Calculations on an added zinc atom in amorphous SiOₓ at x = 1.75 (charge 0, mean over cells' lowest sites) with PBEsol on r²SCAN geometries (remark: not checked against measurements; the glass is a bond-switching model) yield a formation energy in the Zn-rich limit (bulk Zn reference) of 1.52 eV and a solution energy with a gas-phase Zn atom as reference of -0.06 eV.